Simulation summary

[r²SCAN+rVV10] c(4×4)β reconstruction of clean AlAs(001), reaction GaCl3(g) → GaCl2* + Cl* (dissociative adsorption) at the two atoms of one dimer (bare As and bare As), middle dimer of its block, 1.28 nm² cell: product bond length r(Ga–As) for the newly formed bond = 2.55 Å, product bond length r(Cl–As) for the newly formed bond = 2.18 Å